Computed values

Ni(CO)2 surface species on a NiAl(100) slab with aluminum termination was studied in rev-vdW-DF2, where its shortest Ni–Al bond length between adsorbate and surface equals 2.44 Å, its shortest Ni_ads–Ni_surf distance equals 2.72 Å, its Ni–C bond length in the adsorbate equals 1.77 Å and its C–O bond length in the adsorbate equals 1.16 Å.
Within rev-vdW-DF2, Sb substituted for one Si atom 0.6 Å below the Si-terminated hexagonal MoSi2(10-11) surface is found to have a Sb z-coordinate relative to the top atoms of the clean slab (positive towards vacuum) of 0.01 Å, an off-centre displacement of the antimony atom of 0.59 Å, a d_min(Sb–Si) of 2.75 Å, a d_min(Sb–Mo) of 2.83 Å, a net Bader charge of Sb of 0.03 e and a max. host atom displacement of 0.09 Å.
Within r2SCAN with semicore states, a Ga atom (bonded to 5 O at 1.86 to 2.05 Å) in amorphous oxide of Ga and Zn in the atomic ratio 1:2 (quenched structure 5, no defects) (remark: such values missed their lab check; a learned potential made the glass) is found to have a ⁷¹Ga QCC (C_Q) of 13.4 MHz.
An O atom (bonded to 3 Ga; 3.00 Å from the defect) at interstitial H (charge -1; as a hydroxyl; nearest metals Ga at 2.4 Å, Ga at 2.6 Å, Ga at 2.8 Å, Ga at 2.9 Å and Ga at 3.1 Å) in amorphous oxide of Ga and Zn in the atomic ratio 2:1 was studied in r²SCAN (remark: such values missed their lab check; a learned potential made the glass; metals trap two of the electrons), where its C_Q(¹⁷O) equals 5.84 MHz and its η (EFG) equals 0.36.
Within r2SCAN+rVV10, the reaction Ge-Ge + HF → Ge-F + H-Ge of one molecule with one Ge-Ge bond in amorphous GeSe (at one 2.55 Å bond picked as typical, with the attacked Ge bonded to 2 Se and 2 Ge, and the leaving Ge to 3 Se and 1 Ge at angles of 105°, 115° and 132° to the bond) (remark: a learned potential made the glass) is found to have a ZPE(pre-reaction complex) − ZPE(free molecule) − ZPE(empty glass) of 0.04 eV, a transition-state ΔZPE with respect to the free molecule and the bare glass of -0.02 eV and a ΔE_ZPE for the reaction (starting from the free gas and the empty glass) of 0.02 eV.
The reaction Al(NH3)2* + 3 F* → Al vacancy + AlF3(NH3)2(g) at a top Al atom (originally bonded to 5 F) on α-AlF3(11-20) (1.39 nm² cell) was studied in r2SCAN+rVV10 (remark: not checked against measurements; a state may be metastable), where its desorption energy (E_des) of the etch product equals 5.12 eV.
the product complex of the gas-phase ligand exchange HfF4 + GeH4 → HfHF3 + GeH3F (singlet) was studied in ωB97X-D3(BJ), where its ΔS(298 K, 1 bar) relative to separated reactants equals -112.4 J/(mol K) and its overall charge on the first reactant's atoms by Hirshfeld (stockholder) partitioning equals -0.18 e.
Within PBEsol on HSE06 geometries, S on O's site next to Sn on Hf's site in monoclinic HfO2 (space group P21/c) (charge +1, spin 1/2, on the O site with 3 Hf at a mean 2.08 Å, about C1 symmetry, nucleus: O with 4 Hf at 2.15 to 2.24 Å, 2.84 Å from the atom with the most spin) (remark: this charge is never the stable one) is found to have an isotropic ¹⁷O hyperfine constant A_iso of -8.74 MHz, a ¹⁷O anisotropic hfi parameter (A∥ − a)/2 of -7.42 MHz, a CQ(¹⁷O) of -0.64 MHz and a ∫(ρ↑ − ρ↓) dV over the atom's Voronoi cell of 0.049 electrons.
a lone Zr adatom at a square-microfaceted A step on Pd(111) was studied in transition-state theory on r2SCAN+rVV10 with PBEsol's prefactor (remark: this method missed its lab check on barriers; the adatom is metastable, as it's lower once it enters or rearranges the surface; the slab's magnetism may be an artefact), where its edge-diffusion jump rate per path along the base of the step at 25 °C equals 1500 s⁻¹, its edge-diffusion jump rate per path along the base of the step at 100 °C equals 110000 s⁻¹, its edge-diffusion jump rate per path along the base of the step at 250 °C equals 1.6e+07 s⁻¹ and its edge-diffusion jump rate per path along the base of the step at 400 °C equals 2.5e+08 s⁻¹.
Within r2SCAN+rVV10 on rescaled r2SCAN geometries, Ar_i migration in IrO2 (space group P42/mnm) (remark: not checked against measurements; the small cell strains the saddle, raising its energy) is found to have a migration energy Em along [001] excluding zero-point energy of 0.23 eV and a migration energy Em along [001] including r2SCAN ZPE of 0.21 eV.
the hydrolysis of the Si–O bond of Si(OH)3-OH in aqueous solution (1 further explicit water, in pure water, an alternative to the lowest path found, associative path) was studied in r2SCAN-D4/SMD//B3LYP-D4 (remark: this method missed its lab check), where its largest free energy barrier at 25 °C measured from the reactants or any preceding minimum equals 93.6 kJ/mol.
Within HSE06, Al on Ge's site next to N on Ge's site in diamond-cubic Ge (space group Fd-3m) (at the measured lattice, charge -1, spin 1/2, about Cs symmetry, nucleus: Ge with 4 Ge at 2.45 Å, 6.22 Å from the atom with the most spin) (remark: this charge is never the stable one; the isotropic part lacks core polarization) is found to have a ⁷³Ge hyperfine principal value A1 (ordered by increasing magnitude) of -9.26 MHz, a ⁷³Ge principal hyperfine coupling constant of intermediate magnitude of -9.55 MHz and a largest-magnitude principal value of the ⁷³Ge hyperfine tensor of -12.2 MHz.